Mg6Bi2N (Fm-3m), neutral Mg-on-Bi antisite, 36-atom cell, from the pure elements by PET-OMAD-S (machine-learned potential) -> E_form 1.14 eV
Ta₂WSe₄Te₂ (P3m1), Bᵢ⁰, 36-atom host supercell, chemical potentials taken from the elemental phases by LDA (remark: doubtful: it includes the strain energy of another functional's geometry) -> E_form 0.88 eV
MgIn₂VO₆ (R3), Va_V⁰, 40-atom host supercell, chemical potentials taken from the elemental phases by PBEsol -> E_form 7.32 eV
Ti₄CuSi₄ (C2/m), Vac_Si⁰ (9-fold site), 27-atom host supercell, chemical potentials taken from the elemental phases by r2SCAN -> E_form 3.02 eV